Relaxed structures from a DFT study of interstitial Na at the perfect basal screw dislocation in ZnO (P63mc)

They can include metastable forms and reference structures, such as a clean host or a free molecule. Learned potentials proposed many of the starting structures, and made any amorphous part.

The defect in the dipole's cell (NaO288Zn288, charge +1), relaxed in r2SCAN:
577
Lattice="16.8602 -15.5683 1.6174 16.7856 15.5684 -1.618 0 0 12.941" pbc="T T T"
O 23.575 7.457 -0.703
Zn 10.497 8.058 -0.633
O 12.364 7.461 -0.459
Zn 21.727 8.12 -0.488
O 21.722 10.095 -0.474
Zn 12.365 10.67 -0.464
O 21.713 4.887 -0.393
Zn 12.37 5.486 -0.391
O 17.977 7.477 -0.395
Zn 16.108 8.096 -0.378
O 16.108 10.071 -0.382
Zn 17.971 10.706 -0.379
O 16.117 4.876 -0.302
Zn 17.98 5.503 -0.309
O 17.965 12.679 -0.302
Zn 16.094 13.289 -0.293
O 12.342 2.282 -0.182
O 23.347 2.122 -0.053
O 17.982 2.281 -0.142
Zn 16.109 2.905 -0.129
Zn 21.611 2.94 -0.084
O 16.126 -0.308 0.142
O 21.694 -0.369 0.235
Zn 12.383 0.322 0.198
Zn 17.984 0.32 0.161
O 3.93 2.292 0.205
Zn 30.113 2.896 0.172
O 17.975 -2.917 0.333
Zn 16.11 -2.279 0.311
O 26.304 2.231 0.344
O 12.385 -2.893 0.381
Zn 21.711 -2.326 0.449
O 10.537 -0.291 0.412
Zn 7.715 2.865 0.456
Zn 10.527 -2.254 0.576
Zn 23.537 0.285 0.586
O 7.715 4.844 0.589
Zn 26.377 5.491 0.585
O 10.525 -5.465 0.67
Zn 23.599 -4.934 0.707
O 23.569 -2.95 0.714
Zn 24.513 8.103 0.912
O 27.364 -5.531 0.975
Zn 6.795 -4.834 0.955
O 6.788 -2.858 1.006
O 24.544 4.854 0.999
Zn 9.553 5.458 1.017
O 9.551 7.438 0.984
Zn 27.368 -2.289 1.091
O 20.778 7.49 1.121
O 13.306 10.057 1.15
Zn 20.777 10.71 1.143
Zn 4.925 -2.258 1.221
O 27.344 -0.324 1.229
Zn 24.543 2.885 1.195
O 13.311 4.872 1.227
Zn 20.77 5.523 1.235
O 15.172 7.472 1.237
Zn 13.303 8.082 1.159
Zn 18.909 8.107 1.224
O 18.913 10.081 1.233
Zn 15.17 10.687 1.237
O 29.22 -2.924 1.253
Zn 6.78 0.361 1.289
O 9.488 2.254 1.255
O 18.909 4.89 1.318
Zn 15.176 5.497 1.314
O 15.162 12.662 1.325
Zn 18.905 13.3 1.316
O 4.936 -0.285 1.433
Zn 29.195 0.302 1.427
Zn 13.293 2.905 1.436
O 32.953 -0.307 1.484
Zn 1.175 0.318 1.493
O 15.161 2.285 1.488
O 20.668 2.258 1.493
Zn 18.837 2.923 1.519
O 15.187 -13.292 1.739
Zn 18.929 -12.66 1.748
O 13.33 -0.302 1.82
O 18.915 -0.324 1.775
Zn 15.19 0.319 1.761
O 29.159 2.265 1.786
Zn 4.876 2.91 1.826
O 18.935 -10.687 1.916
Zn 15.197 -10.073 1.916
O 15.18 -2.905 1.927
Zn 18.914 -2.293 1.947
Zn 20.775 0.313 1.854
O 13.33 -10.704 2.001
Zn 20.802 -10.075 2.006
O 15.186 -8.1 1.998
Zn 18.928 -7.485 2.009
O 18.926 -5.509 2.012
Zn 15.186 -4.878 2.007
Zn 13.317 -2.27 2
Zn 9.548 0.341 2.018
Zn 27.31 2.89 1.952
O 20.796 -8.1 2.114
Zn 13.324 -7.472 2.077
O 13.32 -5.5 2.094
Zn 20.792 -4.904 2.116
O 20.775 -2.928 2.066
O 24.605 -0.346 2.133
O 6.711 2.262 2.052
O 9.583 -8.102 2.247
O 9.569 -2.871 2.198
O 27.325 4.852 2.198
Zn 6.758 5.457 2.214
Zn 24.557 -7.515 2.314
O 24.565 -5.532 2.307
Zn 9.579 -4.843 2.285
Zn 24.561 -2.307 2.309
O 23.575 7.466 2.53
O 7.73 -5.488 2.569
Zn 26.419 -4.906 2.591
Zn 7.739 -2.23 2.63
O 10.513 4.851 2.633
Zn 23.579 5.49 2.608
Zn 10.497 8.069 2.597
O 26.401 -2.928 2.691
Zn 21.72 8.112 2.74
O 3.986 -2.883 2.835
O 21.722 4.873 2.838
Zn 12.368 5.488 2.844
O 12.362 7.463 2.777
O 17.976 7.484 2.843
O 21.72 10.087 2.759
Zn 12.366 10.672 2.767
Zn 30.156 -2.29 2.871
O 7.791 -0.26 2.867
Zn 26.371 0.316 2.861
O 23.519 2.218 2.87
Zn 10.488 2.89 2.876
O 16.106 4.881 2.936
Zn 17.968 5.514 2.936
Zn 16.105 8.098 2.855
O 16.111 10.072 2.852
Zn 17.976 10.7 2.852
O 17.972 12.674 2.931
Zn 16.105 13.289 2.939
O 30.153 -0.319 3.035
O 2.124 -0.296 3.107
Zn 3.987 0.341 3.058
Zn 32.016 0.31 3.105
O 12.344 2.281 3.053
O 17.923 2.276 3.131
Zn 16.067 2.912 3.123
Zn 21.698 2.894 3.05
O 17.993 -13.284 3.366
Zn 16.13 -12.666 3.354
O 16.124 -0.311 3.381
Zn 12.385 0.322 3.435
Zn 17.989 0.312 3.395
O 3.932 2.292 3.444
Zn 30.116 2.903 3.394
O 16.133 -10.695 3.531
Zn 17.998 -10.07 3.534
Zn 16.114 -2.281 3.542
O 21.752 -0.321 3.469
O 21.749 -10.686 3.621
Zn 12.395 -10.069 3.617
O 17.99 -8.096 3.627
Zn 16.124 -7.476 3.613
O 16.121 -5.502 3.624
Zn 17.988 -4.884 3.628
O 12.38 -2.9 3.617
O 17.979 -2.91 3.564
O 10.538 -0.288 3.647
O 26.321 2.241 3.57
O 12.38 -8.097 3.692
Zn 21.748 -7.498 3.728
O 21.749 -5.519 3.724
Zn 12.384 -4.871 3.709
Zn 21.734 -2.293 3.662
Zn 23.589 0.357 3.689
Zn 7.715 2.866 3.696
Zn 10.527 -2.25 3.81
O 7.715 4.845 3.831
Zn 26.38 5.498 3.813
O 23.606 -8.13 3.928
Zn 10.521 -7.462 3.866
O 10.521 -5.489 3.899
Zn 23.61 -4.904 3.917
O 23.587 -2.927 3.903
Zn 24.518 8.123 4.136
O 27.364 -5.52 4.203
Zn 6.792 -4.84 4.183
O 6.787 -2.863 4.238
O 24.544 4.864 4.23
O 9.553 7.437 4.213
Zn 27.358 -2.289 4.306
Zn 9.556 5.457 4.251
Zn 24.556 2.895 4.362
Zn 20.772 5.51 4.447
O 20.777 7.483 4.353
Zn 13.303 8.084 4.393
O 13.31 10.059 4.38
Zn 20.775 10.718 4.371
O 29.214 -2.92 4.486
Zn 4.925 -2.258 4.455
O 27.367 -0.322 4.457
Zn 6.778 0.365 4.525
O 9.489 2.257 4.495
O 13.306 4.874 4.464
O 15.171 7.475 4.473
Zn 18.91 8.109 4.461
O 18.913 10.083 4.47
Zn 15.175 10.688 4.47
O 18.911 4.884 4.55
Zn 15.169 5.502 4.555
O 15.173 12.662 4.556
Zn 18.902 13.304 4.551
O 4.935 -0.286 4.669
O 32.963 -0.308 4.718
Zn 1.183 0.323 4.728
Zn 29.215 0.306 4.657
O 15.141 2.282 4.741
O 20.729 2.268 4.665
Zn 13.28 2.908 4.679
Zn 18.88 2.911 4.729
O 15.19 -13.29 4.972
Zn 18.933 -12.658 4.981
O 18.946 -0.315 5.008
Zn 15.192 0.315 4.999
O 29.174 2.269 5.016
O 18.938 -10.686 5.15
Zn 15.2 -10.069 5.147
O 13.329 -0.303 5.058
Zn 20.806 0.324 5.079
Zn 4.876 2.922 5.064
O 13.335 -10.699 5.231
Zn 20.804 -10.074 5.238
O 15.187 -8.096 5.232
Zn 18.931 -7.478 5.241
O 18.931 -5.501 5.244
Zn 15.187 -4.876 5.239
O 15.181 -2.903 5.161
Zn 13.316 -2.272 5.232
Zn 18.924 -2.287 5.17
Zn 27.333 2.911 5.155
O 20.795 -8.1 5.343
Zn 13.324 -7.468 5.306
O 13.321 -5.496 5.328
Zn 20.797 -4.89 5.33
O 20.789 -2.912 5.28
O 24.612 -0.305 5.318
Zn 9.547 0.344 5.254
O 6.708 2.265 5.289
O 9.571 -2.869 5.431
O 27.334 4.868 5.429
O 9.582 -8.097 5.482
Zn 24.561 -7.516 5.536
O 24.571 -5.533 5.522
Zn 9.584 -4.842 5.51
Zn 24.567 -2.273 5.469
Zn 6.762 5.474 5.452
O 7.732 -5.472 5.8
Zn 26.419 -4.892 5.816
Zn 23.566 5.542 5.807
O 23.572 7.508 5.756
Zn 10.501 8.063 5.822
O 26.394 -2.91 5.927
Zn 7.74 -2.229 5.861
O 10.512 4.859 5.873
O 23.502 2.209 5.96
O 12.365 7.464 6.014
Zn 21.713 8.139 5.961
O 21.718 10.109 5.99
Zn 12.374 10.672 5.997
O 3.984 -2.877 6.068
Zn 30.172 -2.289 6.091
O 7.79 -0.259 6.1
Zn 26.382 0.328 6.066
Zn 10.484 2.897 6.118
O 21.722 4.891 6.072
Zn 12.37 5.489 6.085
O 17.974 7.483 6.078
Zn 16.104 8.1 6.091
O 16.108 10.074 6.089
Zn 17.972 10.708 6.084
Zn 21.69 2.918 6.247
O 16.108 4.878 6.17
Zn 17.967 5.511 6.165
O 17.966 12.681 6.167
Zn 16.097 13.292 6.18
O 2.122 -0.292 6.346
O 30.165 -0.319 6.267
Zn 3.985 0.345 6.293
Zn 32.028 0.312 6.338
O 12.339 2.284 6.297
O 17.949 2.276 6.349
Zn 16.087 2.907 6.352
O 17.999 -13.28 6.6
Zn 16.138 -12.661 6.582
O 16.143 -0.306 6.616
Zn 18.011 0.313 6.624
Zn 30.143 2.913 6.613
O 21.769 -0.312 6.713
Zn 12.381 0.324 6.669
O 3.93 2.297 6.678
O 16.135 -10.69 6.764
Zn 12.406 -10.058 6.845
Zn 18.002 -10.067 6.766
Zn 16.125 -7.472 6.846
O 17.984 -2.905 6.788
Zn 16.116 -2.278 6.773
O 26.323 2.263 6.771
O 21.751 -10.672 6.86
O 12.384 -8.087 6.926
O 17.992 -8.093 6.859
O 16.124 -5.498 6.858
O 21.739 -5.526 6.945
Zn 12.389 -4.865 6.943
Zn 17.99 -4.881 6.857
O 12.382 -2.895 6.853
Zn 21.733 -2.285 6.879
O 10.535 -0.285 6.882
Zn 23.605 0.357 6.887
Zn 7.713 2.873 6.932
Zn 21.745 -7.507 6.955
Zn 10.528 -2.247 7.044
Zn 26.398 5.541 7.034
Zn 10.528 -7.445 7.089
O 10.524 -5.474 7.13
Zn 23.598 -4.937 7.116
O 23.582 -2.948 7.066
O 7.715 4.853 7.066
O 23.613 -8.108 7.167
O 27.371 -5.524 7.422
Zn 6.793 -4.827 7.415
Zn 24.544 2.977 7.398
O 24.55 4.947 7.423
O 9.546 7.46 7.446
Zn 24.523 8.15 7.365
O 6.786 -2.851 7.471
Zn 27.409 -2.271 7.508
Zn 9.55 5.474 7.486
O 20.77 7.528 7.579
Zn 13.305 8.085 7.631
O 13.305 10.061 7.619
Zn 20.773 10.723 7.609
O 29.241 -2.92 7.711
Zn 4.923 -2.254 7.689
O 27.374 -0.305 7.672
O 9.484 2.259 7.733
O 13.314 4.873 7.7
Zn 20.747 5.566 7.65
O 15.174 7.474 7.71
Zn 18.895 8.125 7.696
O 18.907 10.096 7.705
Zn 15.171 10.69 7.708
Zn 6.779 0.365 7.759
O 18.912 4.884 7.781
Zn 15.178 5.499 7.793
O 15.162 12.665 7.796
Zn 18.9 13.306 7.787
O 4.935 -0.282 7.903
Zn 29.231 0.309 7.886
O 20.741 2.267 7.872
Zn 13.294 2.906 7.915
O 32.953 -0.304 7.964
Zn 1.176 0.325 7.966
O 15.161 2.287 7.978
Zn 18.881 2.913 7.953
O 15.208 -13.289 8.202
Zn 18.93 -12.652 8.22
O 18.974 -0.308 8.247
Zn 15.191 0.319 8.225
O 29.213 2.27 8.234
O 13.331 -0.298 8.29
Zn 20.843 0.325 8.334
Zn 4.875 2.923 8.298
Zn 27.391 2.918 8.324
O 18.941 -10.678 8.386
Zn 15.206 -10.065 8.382
O 15.186 -2.901 8.394
Zn 18.911 -2.281 8.397
O 13.337 -10.691 8.462
Zn 20.805 -10.059 8.478
O 15.189 -8.092 8.466
Zn 13.326 -7.464 8.542
Zn 18.926 -7.484 8.477
O 18.925 -5.506 8.478
Zn 15.189 -4.874 8.473
O 20.777 -2.934 8.479
Zn 24.696 -2.467 8.535
Zn 13.321 -2.267 8.466
O 24.635 -0.381 8.506
Zn 9.546 0.344 8.492
O 6.706 2.265 8.522
O 20.801 -8.08 8.587
O 13.323 -5.492 8.564
Zn 20.79 -4.92 8.551
O 9.59 -8.061 8.715
Zn 9.588 -4.828 8.741
O 9.571 -2.857 8.665
O 27.324 4.873 8.658
Zn 6.759 5.485 8.685
Zn 24.557 -7.477 8.777
O 24.564 -5.473 8.764
O 7.734 -5.449 9.033
Zn 23.551 5.6 9.005
O 23.573 7.554 8.986
Zn 26.455 -4.932 9.053
O 26.46 -2.941 9.132
Zn 7.738 -2.229 9.099
O 23.541 2.525 9.058
O 10.51 4.865 9.104
Zn 10.501 8.055 9.067
O 12.365 7.461 9.248
Zn 21.7 8.144 9.206
O 21.714 10.116 9.228
Zn 12.37 10.676 9.239
O 3.982 -2.871 9.304
Zn 30.158 -2.287 9.342
O 7.789 -0.258 9.336
Zn 26.38 0.308 9.286
Zn 10.486 2.901 9.35
O 21.698 5.009 9.294
Zn 12.371 5.486 9.318
O 17.98 7.48 9.316
Zn 16.108 8.097 9.328
O 16.107 10.072 9.325
Zn 17.97 10.711 9.324
Zn 21.661 3.071 9.381
O 16.123 4.879 9.408
Zn 17.987 5.507 9.41
O 17.964 12.684 9.403
Zn 16.094 13.292 9.416
O 30.136 -0.315 9.52
Zn 3.985 0.344 9.528
O 12.341 2.285 9.528
O 2.121 -0.291 9.581
Zn 32.005 0.311 9.582
O 17.983 2.283 9.592
Zn 16.112 2.909 9.591
O 17.994 -13.277 9.837
Zn 16.128 -12.664 9.829
O 16.132 -0.31 9.843
Zn 17.989 0.318 9.836
Zn 12.382 0.324 9.904
O 3.929 2.296 9.912
Zn 30.11 2.901 9.882
O 16.13 -10.692 10.002
Zn 17.997 -10.07 10.004
O 17.991 -2.909 10.021
Zn 16.118 -2.282 10.009
O 21.786 -0.373 9.979
O 26.466 2.225 9.974
O 21.753 -10.67 10.093
Zn 12.411 -10.058 10.08
O 17.988 -8.096 10.095
Zn 16.121 -7.473 10.086
O 16.121 -5.498 10.094
Zn 17.988 -4.886 10.094
O 12.386 -2.887 10.087
Zn 21.61 -2.406 10.131
Zn 23.715 -0.743 10.145
O 10.537 -0.286 10.119
Zn 24.913 3.272 10.132
O 12.384 -8.088 10.161
Zn 21.753 -7.467 10.195
O 21.761 -5.468 10.19
Zn 12.397 -4.856 10.18
Zn 7.713 2.872 10.163
Zn 10.539 -7.414 10.319
O 23.624 -2.808 10.335
Zn 10.528 -2.25 10.283
O 7.714 4.852 10.295
Zn 26.478 5.62 10.289
O 23.611 -8.094 10.395
O 10.527 -5.45 10.365
Zn 23.621 -4.864 10.38
O 24.571 5.042 10.646
Zn 24.509 8.122 10.631
O 27.369 -5.531 10.674
Zn 6.794 -4.835 10.659
O 6.787 -2.856 10.71
Zn 9.549 5.471 10.722
O 9.542 7.457 10.686
Zn 27.36 -2.284 10.781
O 20.776 7.523 10.832
Zn 4.923 -2.258 10.926
O 27.307 -0.317 10.935
Na 23.073 1.453 10.927
O 13.315 4.871 10.933
Zn 20.772 5.56 10.949
O 15.173 7.473 10.944
Zn 13.304 8.084 10.866
Zn 18.903 8.124 10.934
O 13.304 10.06 10.855
O 18.909 10.095 10.94
Zn 15.169 10.688 10.944
Zn 20.776 10.717 10.853
O 29.213 -2.917 10.953
Zn 6.778 0.364 10.994
O 9.485 2.258 10.963
O 18.934 4.869 11.022
Zn 15.178 5.499 11.023
O 15.158 12.663 11.03
Zn 18.901 13.303 11.023
O 4.935 -0.285 11.138
Zn 29.173 0.302 11.136
O 20.856 2.255 11.094
Zn 13.297 2.904 11.145
O 32.951 -0.305 11.196
Zn 1.173 0.322 11.2
O 15.163 2.282 11.2
Zn 18.962 2.896 11.192
O 15.186 -13.289 11.446
Zn 18.93 -12.654 11.456
O 13.331 -0.299 11.525
O 18.902 -0.33 11.471
Zn 15.193 0.316 11.46
O 29.161 2.264 11.497
Zn 4.875 2.921 11.531
O 18.94 -10.679 11.622
Zn 15.196 -10.072 11.62
O 15.187 -2.902 11.63
Zn 20.733 0.266 11.567
O 13.326 -10.698 11.703
Zn 20.804 -10.059 11.707
O 15.184 -8.098 11.702
Zn 18.923 -7.488 11.712
O 18.919 -5.51 11.714
Zn 15.188 -4.876 11.712
Zn 13.322 -2.266 11.704
Zn 18.89 -2.306 11.658
Zn 9.546 0.344 11.726
Zn 27.318 2.885 11.709
O 20.801 -8.079 11.808
Zn 13.322 -7.468 11.784
O 13.321 -5.495 11.801
Zn 20.787 -4.933 11.827
O 20.763 -2.948 11.776
O 6.707 2.265 11.755
O 9.57 -2.868 11.903
O 24.55 -0.396 11.89
O 27.319 4.856 11.896
Zn 6.76 5.471 11.918
O 9.602 -8.014 11.952
Zn 24.553 -7.48 12.013
O 24.552 -5.479 11.997
Zn 9.583 -4.843 11.987
Zn 24.606 -2.392 12.119
O 7.73 -5.469 12.279
Zn 26.437 -4.93 12.299
Zn 7.739 -2.231 12.334
O 10.512 4.859 12.335
Zn 23.582 5.469 12.325
O 26.442 -2.95 12.399
O 3.983 -2.876 12.543
Zn 30.151 -2.29 12.576
O 7.789 -0.259 12.572
Zn 26.332 0.314 12.579
Zn 10.488 2.896 12.58
O 30.136 -0.319 12.742
O 2.122 -0.293 12.814
Zn 3.986 0.341 12.762
Zn 32.002 0.307 12.813
O 17.991 -13.28 13.071
Zn 16.127 -12.666 13.063
O 16.128 -10.694 13.237
Zn 17.996 -10.072 13.24
O 21.749 -10.673 13.325
Zn 12.405 -10.071 13.329
O 17.99 -8.098 13.333
Zn 16.121 -7.479 13.32
O 16.118 -5.505 13.331
Zn 17.985 -4.893 13.337
O 12.381 -8.099 13.4
Zn 21.743 -7.507 13.438
O 21.738 -5.525 13.438
Zn 12.392 -4.862 13.417
O 23.612 -8.111 13.629
Zn 10.535 -7.431 13.596
